{"compound": "ZrIn3(100) surface", "space_group": "I4/mmm, no. 139", "system": "8.4 Å slab", "method": "MS-B86bl", "near-Fermi-level density of states (DOS, window half-width ≈ 0.2 eV) [states/eV per atom]": 0.759}
{"compound": "TiCo6Sn6(10-11) surface", "space_group": "P6/mmm, no. 191", "system": "4.0 Å slab", "method": "r2SCAN meta-GGA", "net spin moment [μB per atom]": 0.94}